Computed values

compound  space group  case  method  remark  formation enthalpy [eV]
Al₄Cu₃  C2/m  neutral aluminum on the copper site (Al_{Cu}) (next to 7 Al and 5 Cu), 35-atom simulation cell, Al-rich chemical potentials  r²SCAN  doubtful: it includes the strain energy of another functional's geometry  0.19
YScIn2N4  P4/mmm  neutral Y-on-Sc antisite, 32-atom cell, from the pure elements  TPSS  doubtful: it includes the strain energy of another functional's geometry  0.40
PW  P6̄m2  neutral phosphorus on the tungsten site (P_{W}), 36-atom simulation cell, P-rich chemical potentials  PET-MAD-S 1.6 (machine-learned potential)  -  2.07
ordered CdS₀.₈Se₀.₂  R3m  neutral vacant sulfur site (Va_{S}) (site 1 of 4), supercell size: 30 atoms, reference: pure elements  RPBE  doubtful: it includes the strain energy of another functional's geometry  2.50